r2SCAN+SOC predicts that an orthorhombic GaRuMg(100) slab in No. 38 (film thickness 10.5 Å) (remark: doubtful: it includes the strain energy of another functional's geometry) has a specific surface energy of 1.4 J m-2.
HSE predicts that the (001) surface of Mg5Pt6Al in Immm (6.2 Å film) (remark: doubtful: it includes the strain energy of another functional's geometry) has a specific surface energy of 1.5 J m-2.
r2SCAN+SOC predicts that a hexagonal Al3IrNb2(10-10) slab in No. 194 (film thickness 13.4 Å) has a specific surface energy of 1.9 J m-2.
HSEsol gives a trigonal Ru3Nb2Ti(11-20) slab in No. 164 (film thickness 8.8 Å) (remark: doubtful: it includes the strain energy of another functional's geometry) a specific surface energy of 2.3 J m-2.
optB86b-vdW gives an orthorhombic SnLa2O5(010) slab in No. 55 (film thickness 9.7 Å) (remark: doubtful: it includes the strain energy of another functional's geometry) a specific surface energy of 1.5 J m-2.
PET-OMAD-S (machine-learned potential) predicts that a triclinic WLiNa3O5(110) slab in No. 2 (film thickness 8.7 Å) has a specific surface energy of 0.5 J m-2.
WC gives a monoclinic TaGaSrO5(010) slab in No. 15 (film thickness 9.2 Å) (remark: doubtful: it includes the strain energy of another functional's geometry) a specific surface energy of 2.3 J m-2.
WC predicts that the (110) surface of Hf2NiC in Cmcm (9.8 Å film) (remark: doubtful: it includes the strain energy of another functional's geometry) has a specific surface energy of 2.9 J m-2.
r²SCAN gives the (110) surface of HfRhPdSn in F-43m (6.9 Å film) a specific surface energy of 1.4 J m-2.
r2SCAN+SOC gives a rhombohedral BiAlS2(11-20) slab in No. 166 (film thickness 5.2 Å) (remark: doubtful: it includes the strain energy of another functional's geometry) a specific surface energy of 0.5 J m-2.
HSEsol+SOC gives a monoclinic Bi2Pd4Ca3(001) slab in No. 12 (film thickness 8.9 Å) (remark: doubtful: it includes the strain energy of another functional's geometry) a specific surface energy of 0.8 J m-2.
PET-MAD-S 1.6 (machine-learned potential) predicts that a tetragonal Ru3Ta2(110) slab in No. 139 (film thickness 6.7 Å) has a specific surface energy of 2.8 J m-2.
HSE predicts that the (001) surface of Ga2Al5N7 in C2/m (12.8 Å film) has a specific surface energy of 1.7 J m-2.
HSE12s gives a tetragonal KHI2(100) slab in No. 140 (film thickness 11.8 Å) (remark: doubtful: it includes the strain energy of another functional's geometry) a specific surface energy of 0.1 J m-2.
HSE gives the (110) surface of CaLaYAg in P4mm (12.8 Å film) (remark: doubtful: it includes the strain energy of another functional's geometry) a specific surface energy of 0.7 J m-2.
mBEEF predicts that the (10-10) surface of Mg3Y3Pt2Al in P-62m (12.9 Å film) (remark: doubtful: it includes the strain energy of another functional's geometry) has a specific surface energy of 1.2 J m-2.
HSE predicts that a tetragonal Ir2ZrCa(110) slab in No. 123 (film thickness 11.4 Å) (remark: doubtful: it includes the strain energy of another functional's geometry) has a specific surface energy of 1.8 J m-2.
MACE-MPA-0 (machine-learned potential) gives a monoclinic InTi3N(010) slab in No. 12 (film thickness 4.1 Å) a specific surface energy of 1.5 J m-2.
SOGGA predicts that a rhombohedral Fe7V6(10-11) slab in No. 166 (film thickness 11.8 Å) (remark: doubtful: it includes the strain energy of another functional's geometry) has a specific surface energy of 3.5 J m-2.
HSE predicts that an orthorhombic GaMnMg2N4(010) slab in No. 31 (film thickness 11.4 Å) has a specific surface energy of 1.3 J m-2.
r²SCAN gives an orthorhombic ordered Cd0.5Hg0.5S0.5Se0.5(100) slab in No. 31 (film thickness 4.2 Å) a specific surface energy of 0.2 J m-2.
BEEF-vdW gives a rhombohedral Zn3AuMg4(10-10) slab in No. 166 (film thickness 4.0 Å) (remark: doubtful: it includes the strain energy of another functional's geometry) a specific surface energy of 0.9 J m-2.
GGA-PBEsol predicts that the (010) surface of Pd5Sn in C2/m (8.0 Å film) has a specific surface energy of 1.7 J m-2.
SevenNet-0 (machine-learned potential) gives a tetragonal InBa4O(001) slab in No. 88 (film thickness 18.0 Å) a specific surface energy of 0.1 J m-2.